{"compound": "Na2Cr2HfS6", "space_group": "C2/m, monoclinic", "method": "DFT-r2SCAN", "electron effective mass m_e* along the b direction [m_0]": 2.2, "conduction-band effective mass at 2° from the a axis [m_0]": 2.3, "m_e* (2° from c*) [m_0]": 14}
{"compound": "Sr3TbRhO6", "space_group": "R-3c, rhombohedral", "method": "DFT-r2SCAN", "electron eff. mass (ab plane) [m_0]": 5.8, "electron mass parallel to the c-axis [m_0]": 3.6}
{"compound": "Mg2InPN4", "space_group": "Pmn2_1, orthorhombic", "method": "DFT-r2SCAN", "electron mass parallel to the a-axis [m_0]": 0.23, "electron mass parallel to the c-axis [m_0]": 0.36, "electron effective mass m_e* along the b direction [m_0]": 0.37}
{"compound": "C9H6EuN3O7", "space_group": "P-1, triclinic", "method": "r2SCAN+rVV10", "electron effective mass at 3° from [1−10] [m_0]": 5.0}
{"compound": "CsTlPdCl4", "space_group": "Pmmm, orthorhombic", "method": "r2SCAN+rVV10", "electron effective mass m_e* along the b direction [m_0]": 0.75, "electron mass parallel to the c-axis [m_0]": 1.2, "electron mass parallel to the a-axis [m_0]": 11}
{"compound": "CmP3O9·3H2O", "space_group": "P-6, hexagonal", "method": "DFT-r2SCAN", "electron mass parallel to the c-axis [m_0]": 43}
{"compound": "C6H5IO", "space_group": "P21/c", "method": "r2SCAN+rVV10", "m_e* (4° from c*) [m_0]": 0.55, "conduction-band effective mass at 4° from the a axis [m_0]": 2.0, "electron effective mass m_e* along the b direction [m_0]": 4.1}
{"compound": "CsSb2F7", "space_group": "C2/c, monoclinic", "method": "DFT-r2SCAN", "electron effective mass m_e* along the b direction [m_0]": 1.8, "effective mass of electrons along the ab-plane normal [m_0]": 3.8, "electron mass parallel to the a-axis [m_0]": 17}
{"compound": "Li3USn2Se6", "space_group": "C2/m, monoclinic", "method": "DFT-r2SCAN", "conduction-band effective mass at 4° from the a axis [m_0]": 3.7, "electron effective mass m_e* along the b direction [m_0]": 13, "m_e* (4° from c*) [m_0]": 15}
{"compound": "C8H8ClNO6", "space_group": "P-1, triclinic", "method": "r2SCAN+rVV10", "effective mass of conduction electrons along a direction inclined 13° to the reciprocal lattice vector a* [m_0]": 1.4, "electron effective mass at 9° from the b axis [m_0]": 5.1}
{"compound": "Hg2SiF6", "space_group": "P-1, triclinic", "method": "r2SCAN+rVV10", "electron effective mass at 4° from the b axis [m_0]": 0.87, "effective mass of conduction electrons along a direction inclined 16° to the reciprocal lattice vector a* [m_0]": 4.4, "m_e* (15° from c*) [m_0]": 18}
{"compound": "CsTlHgCl4", "space_group": "P2_1/m, monoclinic", "method": "r2SCAN+rVV10", "electron effective mass m_e* along the b direction [m_0]": 1.1, "m_e* (6° from [001]) [m_0]": 1.7, "effective mass of conduction electrons along a direction inclined 6° to the reciprocal lattice vector a* [m_0]": 7.0}
{"compound": "Tl3Bi(PO4)2", "space_group": "P-3m1, trigonal", "method": "DFT-r2SCAN", "electron eff. mass (ab plane) [m_0]": 0.88, "electron mass parallel to the c-axis [m_0]": 2.0}
{"compound": "HgRuF5", "space_group": "C2/c, monoclinic", "method": "r2SCAN+rVV10", "conduction-band effective mass at 17° from the a axis [m_0]": 1.3, "electron effective mass m_e* along the b direction [m_0]": 1.7, "m_e* (17° from c*) [m_0]": 2.4}
{"compound": "CrTiO4", "space_group": "C2/m, monoclinic", "method": "r2SCAN+U", "electron effective mass m_e* along the b direction [m_0]": 1.6, "m_e* (2° from [001]) [m_0]": 36}
{"compound": "potassium dichloroargentate", "space_group": "P2_1/c, monoclinic", "method": "r2SCAN+rVV10", "electron effective mass m_e* along the b direction [m_0]": 0.40, "electron effective mass at 10° from [10−1] [m_0]": 0.48, "electron effective mass at 10° from [101] [m_0]": 0.61}
{"compound": "Ba2GdCu5S6", "space_group": "C2/m", "method": "DFT-r2SCAN", "electron effective mass m_e* along the b direction [m_0]": 0.41, "electron mass parallel to the a-axis [m_0]": 0.84, "effective mass of electrons along the ab-plane normal [m_0]": 15}
{"compound": "ordered SnSe0.75S0.25", "space_group": "Pmn2_1, orthorhombic", "method": "r2SCAN+rVV10", "electron mass parallel to the a-axis [m_0]": 0.13, "electron mass parallel to the c-axis [m_0]": 0.18, "electron effective mass m_e* along the b direction [m_0]": 0.53}
{"compound": "AgHfF5", "space_group": "Immm, orthorhombic", "method": "DFT-r2SCAN", "electron mass parallel to the c-axis [m_0]": 0.61, "electron mass parallel to the a-axis [m_0]": 0.67, "electron effective mass m_e* along the b direction [m_0]": 0.69}
{"compound": "TlCoGaO4", "space_group": "Imma, orthorhombic", "method": "r2SCAN+U", "electron mass parallel to the c-axis [m_0]": 0.20, "electron mass parallel to the a-axis [m_0]": 0.20, "electron effective mass m_e* along the b direction [m_0]": 0.23}
{"compound": "SrTiN2", "space_group": "P4/nmm, tetragonal", "method": "DFT-r2SCAN", "electron eff. mass (ab plane) [m_0]": 0.22}
{"compound": "Cs3PbCd2Br9", "space_group": "P-3m1, trigonal", "method": "r2SCAN+rVV10", "electron eff. mass (ab plane) [m_0]": 0.27, "electron mass parallel to the c-axis [m_0]": 0.26}
{"compound": "Na3Y2AcS6", "space_group": "C2/m, monoclinic", "method": "DFT-r2SCAN", "electron effective mass m_e* along the b direction [m_0]": 0.53, "effective mass of conduction electrons along a direction inclined 13° to the reciprocal lattice vector a* [m_0]": 0.59, "m_e* (13° from [001]) [m_0]": 0.78}
{"compound": "C8H7NO2", "space_group": "P21", "method": "r2SCAN+rVV10", "electron effective mass m_e* along the b direction [m_0]": 4.8, "conduction-band effective mass at 27° from the a axis [m_0]": 22, "electron effective mass at 15° from [101] [m_0]": 27}